Simulation summary

crystal  space group  case  theory  computed band-gap energy [eV]  measured
HfO2  P42/nmc  -1% biaxial strain in the (001) plane  GW (G0W0 from PBE)  6.35  unstrained HfO2 (phase not stated): band gap = 5.5 eV
FeRhNi2  Fm-3m  on the lattice of FeCoNi2  DFT-LDA  0.00  -
Sr$_{3}$CdF$_{8}$  Pm$\bar{3}$m, No. 221  -  GW (G0W0 from PBE)  7.82  -
KNaF$_{2}$  R$\bar{3}$m, No. 166  +2.25% shear, axes [11$\bar{2}$0] and [0001]  HSE06@PBE  8.35  -
InB$_{3}$P$_{2}$Sb$_{2}$  Pm, No. 6  -  GGA-PBE  0.00  -
altaite (lead telluride)  -  -  LAK  1.37  band gap = 0.32 eV (rock salt, 300 K)
Sc$_{2}$Hf$_{2}$O$_{5}$Se$_{2}$  I4/mmm, No. 139  at a pressure of 4 GPa  r2SCAN meta-GGA  1.73  -
cubic lithium iodide  -  -  PBE0  6.02  band gap = 6.1 eV (rock salt, mostly low-temperature values)
ScAl$_{3}$C$_{3}$  P6$_{3}$/mmc, No. 194  -  GGA-PBEsol  0.00  -
CuPt-ordered GaAlAs$_{2}$  -  at a pressure of 1 GPa  GW (G0W0 from PBEsol)  1.55  -
InVS2Se2  P3m1, trigonal  -  HSE06 hybrid DFT  0.00  -
HfZr$_{3}$O$_{8}$  Amm2, No. 38  biaxially strained by -0.5% in the (010) plane  GGA-PBE  4.03  -